Calculated properties

Al(N(CH3)2)Cl2* on Al-terminated Al3Ti(110) by rev-vdW-DF2 => maximum Al-Cl bond length within the adsorbate 2.40 Å
Al(N(CH3)2)Cl2 adsorbed on Al/Co-terminated CoAl(110) by rev-vdW-DF2 (remark: some starts fell apart, so it may be short-lived) => maximum Al-Cl bond length within the adsorbate 2.33 Å